{"formula": "ordered Mg0.5Zn0.5F2", "sg": "P-42_1m, No. 113", "case": "(100) face, 9.5 Å thick", "xc": "DFT-PBE", "ionization potential [eV]": 8.9}